Simulation summary

Crystal; Case; Functional; Remark; Metastable trap level E_t − E_v (6+/5+) [eV]; Metastable trap depth E_c − E_t (6+/5+) [eV]
monoclinic HfO2; defect pair of fluorine incorporated on the oxygen sublattice and carbon incorporated on the oxygen sublattice; HSE06; C_O–F_O(+5) may not be converged; 1.34; 4.35